First-principles data

Compound  Symmetry  Functional  rms displacement of La along c at 298 K [Å]  r.m.s. amplitude of thermal vibration of La transverse to the c-axis at T = 298 K [Å]  rms displacement of Ge along c at 298 K [Å]  r.m.s. amplitude of thermal vibration of Ge transverse to the c-axis at T = 298 K [Å]  rms displacement of I along c at 298 K [Å]  r.m.s. amplitude of thermal vibration of I transverse to the c-axis at T = 298 K [Å]
La2GeI2  R-3m  r2SCAN+rVV10  0.100  0.090  0.099  0.093  0.111  0.123